Computed values

| crystal | symmetry | system | functional | remark | result |
|---|---|---|---|---|---|
| elementary step NHNH* → 2NH* on the Ru(0001) surface | - | - | optB88-vdW//rev-vdW-DF2 | not checked against measurements | reaction energy (each species adsorbed separately) -2.27 eV |
| Al2Li3 | R-3m, rhombohedral | after r2SCAN structural relaxation | r2SCAN | - | product ρλ of resistivity and mean free path (constant mean free path, along a) 16.2 ×10⁻¹⁶ Ω m²; product ρλ of resistivity and mean free path (constant mean free path, along c) 18.8 ×10⁻¹⁶ Ω m²; product ρλ of resistivity and mean free path (constant mean free path, from the conductivity's mean over directions) 17.0 ×10⁻¹⁶ Ω m² |
| Ruddlesden-Popper-type Ca2TiO4 | - | film with +2% biaxial strain in the (001) plane, P42/ncm symmetry, ideal Ruddlesden-Popper frame with a ≤ b, single-domain state at constant strain and 0 K | r²SCAN+rVV10 with PBEsol's Born charges and ε∞ | this method missed its lab check | mean static permittivity 69.0; static permittivity normal to the film 17.8; static permittivity along a 94.6; static permittivity along b 94.6; static permittivity along c 17.8 |
| gas-phase dissociative electron attachment e⁻ + SnCp → Sn⁻ + Cp | - | - | PBE0-D3(BJ)//ωB97X-D3(BJ) | not checked against measurements | thermochemical threshold energy at 0 K 1.15 eV |
| non-crystalline In–Ga–Zn oxide with [In]:[Ga]:[Zn] = 3:1:1 | - | O atom (bonded to 3 In; 2.95 Å from the defect) at interstitial H (charge -1; as H on metal; nearest metals In at 1.7 Å, In at 2.1 Å, In at 3.1 Å, In at 3.5 Å and Ga at 4.0 Å) | r2SCAN | not checked against measurements; a learned potential made the glass; usually not the lowest form at this charge; includes a lasting rearrangement of the glass; without the cell's charged background, about 0.2 eV higher per unit of positive charge; with the core hole its sign may differ | initial-state O 1s binding-energy shift (relative to its element's mean in the defect-free film) -0.79 eV; initial-state O 1s binding-energy shift (relative to the same atom without the defect) -0.13 eV |
| amorphous HfO2 with 6.7 OH per nm² | - | reaction [C2F3O2]* + HfCp(NMe2)3 → NMe2* + [C2F3O2]Hf(C5H5)(NMe2)2* (HfCp(NMe2)3 = (cyclopentadienyl)tris(dimethylamido)hafnium) at a full inhibitor layer of CF3COOH (bound by CF3COOH + OH* → C2O2F3* + H2O; 4.2 per nm²), 1.19 nm² cell, gas at 10 Pa | transition-state theory on optB88-vdW//r²SCAN+rVV10 | not checked against measurements; an unconfirmed saddle; one patch of a glass that a learned potential made; with estimated vibrations | Arrhenius activation energy of the reaction from the adsorbed state (250 °C) 1.34 eV; log10 of the rate constant of the reaction from the adsorbed state in s⁻¹ (250 °C) -2.3; log10 of the reverse rate constant in s⁻¹ (250 °C) 3.9; log10 of the forward rate per site in s⁻¹, ignoring the reverse reaction (250 °C) -8.9 |
| β-Si3N4(0001) with a NH2 coverage of 6.0 nm⁻² and a NH coverage of 6.0 nm⁻² | - | etch step (*N)2(*NH)SiF + COF2(g) → (*N)2SiF2 + *NH(COF) (COF2 breaking the Si-N back bond (to *NH)), cell area 1.50 nm² | transition-state theory on HSE06-D3(BJ)//r²SCAN+rVV10 | r2SCAN+rVV10 missed its lab check on barriers | log10 of the rate of crossing the barrier in s⁻¹ (from the gas at 1 Torr, per free site, 25 °C) -41.4; log10 of the rate of crossing the barrier in s⁻¹ (from the gas at 1 Torr, per free site, 250 °C) -23.7; log10 of the rate of crossing the barrier in s⁻¹ (from the gas at 1 Torr, per free site, 600 °C) -14.2; log10 of the rate constant of crossing the barrier in s⁻¹ (from the adsorbed state, 25 °C) -35.2; log10 of the rate constant of crossing the barrier in s⁻¹ (from the adsorbed state, 250 °C) -15.7; log10 of the rate constant of crossing the barrier in s⁻¹ (from the adsorbed state, 600 °C) -5.4 |
| V_O–2H complex near the interface of a-Al2O3 on a-InGa3Zn2O8 | - | 1.1 angstroms inside the InGa3Zn2O8 (amorphous) from interface 1 | HISS | one site in one model; a metastable level in HSE06; the same calculation in HSE06 missed its lab check | transition level above valence band of amorphous InGa3Zn2O8 (+1/0) 1.84 eV |
| TaN(100) (cubic, clean, distorted) | - | O atom (bonded to C; one of 2 alike) of intact adsorbed Mo(CO)6, coverage = 0.65/nm2 | PBEsol ΔSCF on r²SCAN+rVV10 geometries | its lab check passed, but had no case like this; the thin slab distorts; the surface is metastable, as it has a lower form; the slab is probably too thin, so it may be 0.4 eV off; a charge-transfer final state, so the main line may lie higher | core-level O 1s binding energy (from the Fermi level, calibrated to one measured line) 532.90 eV |
| cadmium telluride | F-43m, cubic | stretched along [110], otherwise unconstrained | PBEsol | the same calculation in r2SCAN missed its lab check | ideal tensile strength (first peak of the true stress) 4.93 GPa |
| the reaction 1/2 [Cu(Me-amd)]2(g) + 3 Al(CH3)3(g) → CuAl2(s) + Al(Me-amd)(CH3)2(g) + 7 CH3(g) | - | Me-amd: N,N'-dimethylacetamidinate | optB88-vdW//rev-vdW-DF2 | this method missed its lab check, putting depositions too far uphill | electronic reaction energy 10.09 eV; reaction free energy with each gas at 1 bar (200 °C) 6.64 eV; reaction free energy with each gas at 1 bar (300 °C) 6.04 eV; reaction free energy with each gas at 1 bar (400 °C) 5.45 eV |
| the reaction Ta(CH3C(CH2)CH3)(CH3)3Cl* → Ta(CH3)3Cl* + CH3C(CH2)CH3* on Al-terminated Al3Ta(110) | - | - | optB88-vdW//rev-vdW-DF2 | this method puts whole depositions too far uphill | reaction energy (each species adsorbed separately) -1.13 eV |
| oxidative addition RhH(CO)3(g) + NH3(g) → RhH2(NH2)(CO)3(g) | - | - | ωB97M-V//ωB97X-D3(BJ) | - | Eckart tunneling factor at the highest transition state (100 °C) 2.4; Eckart tunneling factor at the highest transition state (200 °C) 1.7; Eckart tunneling factor at the highest transition state (300 °C) 1.4; Eckart tunneling factor at the highest transition state (400 °C) 1.3 |
| H2O* dissociation into OH* and H* on the Si-terminated (112) surface of tetragonal MoSi2 with 14.5 preadsorbed O atoms per nm² | - | A = 1.24 nm² | harmonic transition-state theory on RPBE//rev-vdW-DF2 | the layer has a lower arrangement that the search missed; the barrier may be too high, as the path starts above the reactants' lowest state; the surface itself rearranges; the layer rearranges into a higher form than its reference, and a lower one may exist; may include a further rebuilding of the surface; any barrier to entering the layer is left out | log10 of the reaction probability per collision from the gas (300 °C, if the layer doesn't block it) -9.3 |
| SiH3(NEt2) adsorbed on fluorinated α-Al2O3(0001), with 15.3 bridging F per nm² | - | undissociated, 0.73 molecules/nm² | r²SCAN+rVV10 | not checked against measurements | adsorption energy (negative if bound) -0.44 eV |
| the gas-phase reaction BMe2(iBu) → BHMe2 + Me2C=CH2 | - | - | transition-state theory on CCSD(T)//ωB97M-V | not checked against measurements | log10 of the high-pressure rate constant in s⁻¹ (200 °C) -1.6; log10 of the high-pressure rate constant in s⁻¹ (300 °C) 0.8; log10 of the high-pressure rate constant in s⁻¹ (400 °C) 2.6 |
| a free-standing (011) film of 8 cation layers cut from polar orthorhombic (Pca21) Hf0.5Zr0.5O2 | - | polar axis c, Hf and Zr in alternate planes, with 1 × (O replaced by N on the positive face and H⁺ added on the negative face) per 37 Å² cell | LDA on r²SCAN+rVV10 geometries | not checked against measurements | surface energy (mean of both faces, relative to the crystal and free NH3 and H2O at 0 K) 1.95 J/m²; energy relative to the bulk monoclinic (P21/c) phase and free NH3 and H2O at 0 K 613.8 meV per cation; energy of the crystal that it was cut from relative to the bulk monoclinic (P21/c) phase 43.3 meV per cation |
| Ti(NMe2)4 adsorbed on amorphous InGaZnO4 with 6.9 OH per nm² | - | undissociated, 0.86 molecules/nm² | r²SCAN+rVV10 | one small patch, and a learned potential made the glass; the surface is metastable, as it has a lower form | deformation energy of the surface 1.30 eV; deformation energy of the adsorbate 1.42 eV; interaction energy of the deformed adsorbate and surface -4.99 eV; nonlocal dispersion term of the adsorption energy -0.95 eV |
| gaseous Ni(Me-amd)2 | - | Me-amd: N,N'-dimethylacetamidinate | PBE0-D3(BJ) | - | Ni-N distance (centre to ligand) 1.902 Å; intrinsic atomic orbital charge on the central Ni 0.88 e; Bader charge on the central Ni 0.95 e |
| SiC | F-43m | slip by 1/2[1-10] on (111), in the shuffle set, with 2×10²⁰ free electrons per cm³ | HSE06 on r²SCAN geometries | not checked against measurements | unstable stacking fault energy (relaxed only along the normal) 4218 mJ/m² |
| gas-phase fragmentation of VOBr2⁺ to O⁺ and neutral VBr2 | - | - | ωB97M-V//ωB97X-D3(BJ) | not checked against measurements; unsure, as CCSD(T) disagrees | dissociation energy at 0 K 9.36 eV |
| SnO2 (P42/mnm) at a substitutional H doping level of 8.6×10²⁰/cm³ (1.56% of O positions) | - | neutral dopants arranged periodically, fixed undoped r2SCAN cell, without spin-orbit interaction | LAK on r²SCAN geometries | the same calculation in HSE06 missed its lab check | calculated change in the band gap on doping (between the host-like band edges) 0.178 eV |
| cubic (B1) GaN with 6.25% Be on the cation sublattice and 2.08% compensating vacancies on the N sublattice | - | zero pressure, one Ga45Be3N47 SQS | r²SCAN+rVV10 | - | volume per cation site 18.71 Å³ |
| amorphous SiO2 with 4.1 OH/nm² | - | reaction O-H* + Ru(EtCp)(NC4H4) → O-Ru(NC4H4)* + EtCpH (Ru(EtCp)(NC4H4) = (ethylcyclopentadienyl)(pyrrolyl)ruthenium), 1.45 nm² supercell, gas pressure 10 Pa | transition-state theory on rev-vdW-DF2//r²SCAN+rVV10 | this method missed its lab check on sticking probabilities; a lower path may exist; an upper limit; one patch of a glass that a learned potential made; the adsorbed and transition states count from slightly different forms of the surface; the product can fall back, so it assumes a further step that takes 1 s; the reference surface relaxed to a lower form; the slab has a lower form; with estimated vibrations | log10 of the net rate per site in s⁻¹, ignoring competing reactions (150 °C) -18.2; log10 of the net rate per site in s⁻¹, ignoring competing reactions (250 °C) -14.3; log10 of the net rate per site in s⁻¹, ignoring competing reactions (350 °C) -11.6; log10 of the net rate per site in s⁻¹, ignoring competing reactions (450 °C) -9.7 |